DFT results

Calculations on Rb2BaCd2Se2S2 (Cm) with AM05 (remark: doubtful: it includes the strain energy of another functional's geometry) yield an enthalpy of mixing ΔH_mix from the C2/m end members Rb2BaCd2Se4 and Rb2BaCd2S4 of 1.833 meV/atom.